Calculated properties

1. diamond-cubic germanium [No. 227], interstitial P atom, defect charge of -1: DFT (PBEsol) (remark: rough, as its electronic state depends on the k-points) shortest P–Ge distance around P (×2) 2.26 Å, P–Ge distance (3rd to 4th nearest Ge atoms) 2.71 Å, 5th to 6th shortest P–Ge interatomic distance 2.92 Å